Computed values

Compound, Space group, System, Method, Result
cubic La₃Co₄Ga₄, I-43m, -, r2SCAN, occupation n_5d per La atom 2.3; occupied La 5d band center relative to the Fermi level -2.26 eV; occupation n_4f per La atom 0.2; occupied La 4f band center relative to the Fermi level -1.26 eV; occupation n_3d per Co atom 7.8; occupied Co 3d band center relative to the Fermi level -1.91 eV
rhombohedral NiSnF₆, R-3, -, r2SCAN+U, Vzz at the Ni nucleus -0.186 ×10²¹ V/m²; η of the EFG at Ni 0.00; size of the Ni NMR quadrupolar coupling CQ 0.730 MHz; highest Ni NQR frequency 0.365 MHz; Vzz at the Sn nucleus -0.98 ×10²¹ V/m²; η of the EFG at Sn 0.00
monoclinic CuCrZrS₄, Cm, -, r2SCAN, average Bader volume of Cu 14.2 Å^3; average Bader volume of Cr 9.8 Å^3; average Bader volume of Zr 12.3 Å^3; average Bader volume of S 25.5 Å^3
Ca7Pd4Sn13, P4/m, 119Sn Mössbauer spectrum, r2SCAN, average Mössbauer isomer shift (IS) referenced to CaSnO₃ or SnO₂ 2.07 mm/s